gaseous VF5 (name: vanadium pentafluoride) was studied in ωB97M-V//ωB97X-D3(BJ) (remark: not checked against measurements; probably too low, as the hole spreads too widely), where its IE_v equals 14.94 eV.

gaseous IrCl2Br (name: bromodichloroiridium) was studied in ωB97M-V//ωB97X-D3(BJ) (remark: not checked against measurements), where its IE_v equals 9.68 eV and its vertical EA equals 3.30 eV.

gaseous SbCl (name: antimony monochloride) was studied in r²SCAN-D4//ωB97X-D3(BJ) (remark: not checked against measurements), where its IE_v equals 8.52 eV, its adiabatic ionization energy equals 8.47 eV, its vertical EA equals 1.32 eV, its EA_adiab equals 1.46 eV and its vertical detachment energy of the anion equals 1.52 eV.

gaseous BiBr (name: bismuth monobromide) was studied in B2GP-PLYP-D3(BJ)//ωB97X-D3(BJ) (remark: not checked against measurements), where its IE_v equals 7.99 eV, its adiabatic ionization energy equals 7.99 eV, its vertical EA equals 1.46 eV, its EA_adiab equals 1.68 eV and its vertical detachment energy of the anion equals 1.67 eV.

Within r²SCAN-D4//ωB97X-D3(BJ), gaseous MoCl4(NH2) (name: amidotetrachloromolybdenum) (remark: not checked against measurements) is found to have an IE_v of 8.74 eV, an adiabatic ionization energy of 8.68 eV, a vertical EA of 3.08 eV, an EA_adiab of 3.43 eV and a vertical detachment energy of the anion of 3.53 eV.

gaseous AlH2Cl (name: chlorodihydridoaluminium) was studied in CCSD(T)//ωB97X-D3(BJ), where its IE_v equals 11.35 eV and its adiabatic ionization energy equals 10.77 eV.

gaseous HfCl3Br (name: bromotrichlorohafnium) was studied in CCSD(T)//ωB97X-D3(BJ) (remark: not checked against measurements), where its IE_v equals 11.37 eV, its adiabatic ionization energy equals 10.99 eV, its vertical EA equals 0.51 eV, its EA_adiab equals 1.18 eV and its vertical detachment energy of the anion equals 2.22 eV.

Within PBE0-D3(BJ)//ωB97X-D3(BJ), gaseous Mn(O2CH) (name: (formato)manganese) (remark: not checked against measurements) is found to have an IE_v of 7.56 eV, an adiabatic ionization energy of 7.34 eV, a vertical EA of 0.65 eV, an EA_adiab of 0.76 eV and a vertical detachment energy of the anion of 1.09 eV.

gaseous Ir(CO)(N2) (name: carbonyl(dinitrogen)iridium) was studied in PBE0-D3(BJ)//ωB97X-D3(BJ) (remark: not checked against measurements), where its IE_v equals 8.34 eV and its adiabatic ionization energy equals 8.32 eV.

gaseous InMe2 (name: dimethylindium) was studied in r²SCAN-D4//ωB97X-D3(BJ) (remark: not checked against measurements), where its IE_v equals 6.87 eV, its adiabatic ionization energy equals 5.90 eV, its vertical EA equals 0.71 eV, its EA_adiab equals 1.17 eV and its vertical detachment energy of the anion equals 1.35 eV.

Within r²SCAN-D4//ωB97X-D3(BJ), gaseous B(AsH3) (name: (arsine)boron) (remark: not checked against measurements) is found to have an IE_v of 7.15 eV, an adiabatic ionization energy of 7.06 eV, a vertical EA of 0.62 eV, an adiabatic electron affinity (AEA) with the anion as a loose complex of fragments of 1.08 eV and a vertical detachment energy of the anion (weakly bound fragments) of 1.32 eV.

gaseous ZnEt2(NH3) (name: amminediethylzinc) was studied in PBE0-D3(BJ)//ωB97X-D3(BJ) (remark: not checked against measurements), where its IE_v equals 7.70 eV and its adiabatic ionization energy equals 7.01 eV.